First-principles data

monoclinic CaNiO4Rh [No. 15]
functional: r²SCAN+U
E_f: -1.71 eV atom⁻¹

CsPu2Br6 [P-31m]
functional: r²SCAN+U
net magnetic moment μ: 1.22 μB per atom

tetragonal Ni9V2Zn [No. 123]
functional: r2SCAN
C11: 322 GPa
C12: 175 GPa
C13: 177 GPa
C33: 311 GPa
C44: 146 GPa
C66: 150 GPa

orthorhombic GeNNi2Sr [No. 63]
functional: r2SCAN
Ni magnetic moment: 0.35 μ_B
N magnetic moment: 0.29 μ_B

tetragonal BaInY [No. 129]
functional: r2SCAN
modulus of rigidity: 15.5 GPa
Young's modulus E: 39.6 GPa
Poisson's ratio ν: 0.28
crystal density: 4.86 g/cc
bulk modulus −V(∂P/∂V): 29.3 GPa
elastic anisotropy index Aᵁ: 0.74

tetragonal AuCa5Pb4 [No. 123]
functional: r2SCAN
partial DOS of Ca 3d states at E_F per eV and Ca atom: 0.25
partial DOS of Au 5d states at E_F per eV and Au atom: 0.036
partial DOS of Pb 6s states at E_F per eV and Pb atom: 0.043
partial DOS of Pb 6p states at E_F per eV and Pb atom: 0.43

monoclinic Ag2PRbS2Se2 [No. 5]
functional: r²SCAN+rVV10
electric field gradient V_zz at Rb: -1.41 ×10²¹ V/m²
Rb-site field-gradient asymmetry parameter: 0.66
size of the Rb NMR quadrupolar coupling C_Q: 4.56 MHz
position of the highest-frequency peak in the rubidium NQR spectrum: 2.44 MHz
electric field gradient V_zz at Ag: -12.0 ×10²¹ V/m²
Ag-site field-gradient asymmetry parameter: 0.44

hexagonal K5O12Pu3 [No. 189]
functional: r²SCAN+U
calculated bandgap: 0.00 eV

Eu3FeO6 [Cmc21]
functional: r²SCAN+U
mean Bader atomic volume of europium: 15.1 Å^3
mean Bader atomic volume of iron: 10.3 Å^3
mean Bader atomic volume of oxygen: 14.3 Å^3

triclinic Fe2Li8Mn2O11 [No. 1]
functional: r²SCAN+U
valence-band separation E_v1 − E_v2 within the VBM spin channel: 0.04 eV

Cm2PoO2 [I4/mmm]
functional: r2SCAN
electric field gradient V_zz at Po: -1.73 ×10²¹ V/m²
Po-site field-gradient asymmetry parameter: 0.00
electric field gradient V_zz at O: 0.21 ×10²¹ V/m²
O-site field-gradient asymmetry parameter: 0.00
size of the O NMR quadrupolar coupling C_Q: 0.132 MHz
position of the highest-frequency peak in the oxygen NQR spectrum: 0.040 MHz

tetragonal Au2LaMgZn [No. 119]
functional: r2SCAN
number of electrons in occupied 5d states per La atom: 2.3
La 5d-band center vs. E_F (occupied states): -2.48 eV
number of electrons in occupied 4f states per La atom: 0.2
La 4f-band center vs. E_F (occupied states): -2.11 eV
number of electrons in occupied 5d states per Au atom: 9.7
Au 5d-band center vs. E_F (occupied states): -5.06 eV

orthorhombic H4Li3Rh [No. 63]
functional: r2SCAN
C44: 19.2 GPa
C55: 22.6 GPa
C66: 30.8 GPa

monoclinic BiSb2Sc4Te [No. 10]
functional: r²SCAN+rVV10
number of electrons in occupied 5p states per Te atom: 4.7
Te 5p-band center vs. E_F (occupied states): -4.25 eV

hexagonal Sb2Y6Zn [No. 189]
functional: r²SCAN+rVV10
mean Bader atomic volume of yttrium: 21.1 Å^3
mean Bader atomic volume of zinc: 36.1 Å^3
mean Bader atomic volume of antimony: 43.0 Å^3

tetragonal Fe6GaTi [No. 123]
functional: r2SCAN
partial DOS of Ti 3d states at E_F per eV and Ti atom: 0.37
partial DOS of Fe 3d states at E_F per eV and Fe atom: 0.40
partial DOS of Ga 4s states at E_F per eV and Ga atom: 0.029
partial DOS of Ga 4p states at E_F per eV and Ga atom: 0.26